First-principles data

Formula	Symmetry	Case	Method	Result
rhombohedral BiFeO3	R3c	Cr_Bi center, 1 in every 8 substituted	r²SCAN	lattice constant a 5.515 Å; lattice constant c 13.82 Å; mean distance from the doped site to its 6 nearest neighbours 2.096 Å; change in volume per atom -2.570 %
CsPbAs	R3m	-	HSE06	lattice constant a 7.587 Å; lattice constant b 4.380 Å; lattice constant c 7.338 Å; density 6.021 g/cm³; mean distance to the nearest neighbour 3.064 Å; β of the conventional cell 110.2 °
MnNNi2Pt	P4/mmm	Fe_Mn center, 1 in every 8 substituted	r²SCAN	lattice constant a 3.805 Å; lattice constant c 7.742 Å; mean distance from the doped site to its 2 nearest neighbours 1.932 Å; change in volume per atom -0.289 %
ε-Fe2N-type CW2	-	Ti_W center, 1 in every 18 substituted	r²SCAN	lattice constant a 5.219 Å; lattice constant c 4.754 Å; mean distance from the doped site to its 3 nearest neighbours 2.111 Å; change in volume per atom -0.078 %
Pd2Te3	R-3c	I substituting for Te, 1 in 18	PBEsol	lattice constant a 7.140 Å; lattice constant c 16.28 Å; mean distance from the doped site to its 4 nearest neighbours 2.827 Å; change in volume per atom 0.832 %
LaYRu2Si2	P4mm	Sr substituting for La, 25% Sr	r²SCAN	lattice constant a 4.232 Å; lattice constant c 6.903 Å; mean distance from the doped site to its 10 nearest neighbours 3.264 Å; change in volume per atom 0.754 %
CaCu4P2	R-3m	O_P center, 1 in every 8 substituted	r²SCAN	lattice constant a 3.969 Å; lattice constant c 22.75 Å; mean distance from the doped site to its 4 nearest neighbours 2.144 Å; change in volume per atom 0.440 %
L12 Fe3Ga	-	Ni_Ga center, 1 in every 8 substituted	PBEsol	lattice constant a 3.584 Å; mean distance from the doped site to its 12 nearest neighbours 2.514 Å; change in volume per atom -1.215 %